Simulation summary

diamond cubic Si (Fd-3m), Sn on Si's site next to interstitial F, charge 0, spin 1/2, about Cs symmetry, nucleus: Si with 4 Si at 2.33 to 2.36 Å, 5.44 Å from the atom with the most spin by r²SCAN on HSE06 geometries (remark: this charge is never the stable one; probably depends on the cell's size; the isotropic part lacks core polarization) → ²⁹Si isotropic hyperfine coupling constant -32.1 MHz, b(²⁹Si) (A∥ = a + 2b) -1.49 MHz
4H-SiC, As(Si)-V(Si) pair, 4H polytype, charge -2, spin 1/2, on the quasi-cubic site of Si and the quasi-cubic site of Si, about C1 symmetry, nucleus: Si with 4 C at 1.83 to 1.90 Å, 1.83 Å from the atom with the most spin by DD-PBE0 on HSE06 geometries (remark: the isotropic part lacks core polarization) → ²⁹Si isotropic hyperfine coupling constant 30.0 MHz, b(²⁹Si) (A∥ = a + 2b) 0.70 MHz
beta-Si3N4, point defect N(Si), charge -2, spin 1/2, about C1 symmetry, nucleus: Si with 4 N at 1.71 to 1.74 Å, 2.52 Å from the atom with the most spin by r²SCAN on HSE06 geometries (remark: the isotropic part lacks core polarization) → ²⁹Si isotropic hyperfine coupling constant -52.4 MHz, b(²⁹Si) (A∥ = a + 2b) -3.49 MHz
alpha-quartz SiO2 (P3221, No. 154), point defect Pt(i), charge -1, spin 1/2, about C1 symmetry, nucleus: Si with 4 O at 1.66 to 1.86 Å and 1 Pt at 2.20 Å, 2.2 Å from the atom with the most spin by PBEsol on HSE06 geometries (remark: this charge is never the stable one; the isotropic part lacks core polarization) → ²⁹Si isotropic hyperfine coupling constant -66.6 MHz, b(²⁹Si) (A∥ = a + 2b) -4.99 MHz